Q: What does PBE give for HfZrN2 (space group P-6m2) (-1.5% biaxial strain in the (0001) plane)?
A: The electronic DOS in a window of about ±0.4 eV centered on the Fermi energy is 0.279 states/eV per atom, the E_strain is 10.16 meV per atom and the average in-plane stress (tensile positive) is -9.217 GPa.

Q: What does PBEsol give for TlMo₆Te₈ (space group R3̄) (on the lattice of Mo6TlSe8)?
A: The electronic DOS in a window of about ±0.4 eV centered on the Fermi energy is 0.423 states/eV per atom.

Task: estimate the PBEsol result for dimolybdenum carbide (space group Pbcn).
Answer: electronic DOS in a window of about ±0.4 eV centered on the Fermi energy 0.562 states/eV per atom

Q: What does PBE give for Li₉Si₄ (space group P6₃/mmc) (on the lattice of Li9Ge4)?
A: The electronic DOS in a window of about ±0.4 eV centered on the Fermi energy is 0.215 states/eV per atom.